{"formula": "4H-SiC", "case": "Ti-on-C substitution (TiC), at the 2b Wyckoff position with 4 Si nearest neighbours, average distance 1.88 Å", "xc": "r2SCAN meta-GGA", "distance from the Ti atom to its nearest neighbour, Si (charge -1) [Å]": 2.22, "displacement of the Ti atom from the lattice site (charge -1) [Å]": 1.34}
{"formula": "GeSi3", "sg": "P-4m2", "case": "Ti-on-Si substitution (TiSi), ordered alloy, Wyckoff position 2g with 2 Si and 2 Ge neighbors at an average distance of 2.38 Å", "xc": "DD-RSH-CAM", "distance from the Ti atom to its nearest neighbour, Si (charge 0) [Å]": 2.49, "displacement of the Ti atom from the lattice site (charge 0) [Å]": 0.03, "distance from the Ti atom to its nearest neighbour, Si (charge -1) [Å]": 2.52, "displacement of the Ti atom from the lattice site (charge -1) [Å]": 0.03}